{"compound": "SnSi5C2", "space_group": "Pmm2", "method": "PET-OMAD-S (machine-learned potential)", "bulk modulus K [GPa]": 109}
{"compound": "LiZnBN2", "space_group": "I-4m2", "method": "DFT (r2SCAN)", "bulk modulus K [GPa]": 101}
{"compound": "La2AgO3H", "space_group": "Immm", "method": "TASK", "DOS near E_F (about ±0.2 eV) [states/eV per atom]": 0.097}
{"compound": "Y6Ru4ZnCd", "space_group": "P4/mmm", "method": "DFT (r2SCAN)", "lattice constant a [Å]": 3.432, "unit-cell parameter c [Å]": 43.18, "ρ [g/cc]": 7.283, "average nearest-neighbour interatomic distance [Å]": 2.967, "d_min(Ru–first shell) [Å]": 2.899, "distance from ruthenium to the furthest atom in its first coordination sphere [Å]": 2.991}
{"compound": "ZrMgTe2", "space_group": "P6_3/mmc", "method": "DFT (r2SCAN)", "E_form [eV atom⁻¹]": -0.94}
{"compound": "TaTiLaO6", "space_group": "P-31c", "method": "DFT (r2SCAN)", "V/N [Å³/atom]": 13.5}
{"compound": "Co2YCaSi", "space_group": "Imm2", "method": "hybrid DFT (HSE06)", "V/N [Å³/atom]": 18.0}
{"compound": "Ni8B3C", "space_group": "P422", "method": "DFT-PBEsol", "V/N [Å³/atom]": 8.4}